First-principles data

Ca2IrPtGe4 (space group Amm2, orthorhombic)
functional: r2SCAN
elastic constant (C44): 26.7 GPa
elastic constant (C55): 27.2 GPa
elastic constant (C66): 65.9 GPa